{"compound": "bare Si(100)-p(2×2) with asymmetric dimers", "system": "reaction SiH2(NHtBu)2 → SiH2(NHtBu)* + NHtBu* (dissociative adsorption), simulation cell of area 1.18 nm²", "method": "r2SCAN+rVV10", "remark": "crowded by its periodic images", "d_TS(Si-Si) for the new bond [angstrom]": 2.55, "saddle-point distance R(N···Si) of the bond formed in the reaction [angstrom]": 1.86, "TS bond length of the scissile Si-N bond [angstrom]": 2.12}